Simulation summary

In2Ga5AlP8 (space group P3m1) | GFN1-xTB (tight binding) (remark: without LO-TO splitting) | maximum zone-center phonon frequency (no LO-TO splitting): 391 1/cm
Ti2W (space group I4/mmm), biaxial ε_∥ = -3%, (001) plane | vdW-DF2 (remark: without LO-TO splitting) | maximum zone-center phonon frequency (no LO-TO splitting): 250 1/cm
In4AlAs3Sb2 (space group R3m) | PBEsol | mean atomic volume: 29.6 A^3/atom
Mg3CdO4 (space group Pmmm), uniaxial strain ε = +1.5% along [100] | LDA | computed band gap: 1.76 eV
W2Ti2CuAl3 (space group P4mm) | PET-MAD-S 1.6 (machine-learned potential) | G_VRH: 70.01 GPa | modulus of elasticity (Hill average): 182.6 GPa | single-crystal elastic constant C11: 210.6 GPa | single-crystal elastic constant C12: 123.4 GPa | single-crystal elastic constant C13: 125.4 GPa | single-crystal elastic constant C33: 228.7 GPa
NaLiMgCl4 (space group P2/m) | PBEsol+D3(BJ) (remark: doubtful) | direction-averaged hole mass m_h (harmonic mean): 1.574 m0
BaPbWO6 (space group P312), at 6 GPa | PBEsol (remark: without LO-TO splitting) | maximum zone-center phonon frequency (no LO-TO splitting): 774 1/cm
HfPt4 (space group I4/m), keeping the VPt4 lattice | HSE06 | density of states N(E) averaged over approximately E_F ± 0.2 eV: 0.637 states/eV per atom
BaRaCaSeO6 (space group F-43m) | vdW-DF2 (remark: without LO-TO splitting) | maximum zone-center phonon frequency (no LO-TO splitting): 597 1/cm
Ca2IrPtN2 (space group Pmmm) | mBEEF | density of states N(E) averaged over approximately E_F ± 0.2 eV: 0.273 states/eV per atom
Ag2GaAlSe4 (space group I-42m) | PET-OMAD-S+D3(BJ) (machine-learned potential) | mean atomic volume: 23.4 A^3/atom
NaLi2As (space group R3m) | PET-OMat-S (machine-learned potential) | single-crystal elastic constant C44: 7.23 GPa | Poisson's ratio (Hill): 0.203 | polycrystalline P-wave velocity: 4.453 km/s | v_t (polycrystal): 2.717 km/s | θ_D from elastic constants: 322.4 K
K2LuAlO4 (space group P2/m) | PBEsol | electron band mass: 0.38 m0
Sc2SiTe (space group R-3m) | PBEsol | E_form: -0.98 eV atom⁻¹
RbC2N2Br (space group C2/m), biaxial ε_∥ = -0.75%, (001) plane | PBEsol (remark: without LO-TO splitting) | maximum zone-center phonon frequency (no LO-TO splitting): 2139 1/cm
KGaGeS4 (space group I-4), on the lattice of KGaSnS4 | LDA (remark: without LO-TO splitting) | maximum zone-center phonon frequency (no LO-TO splitting): 374 1/cm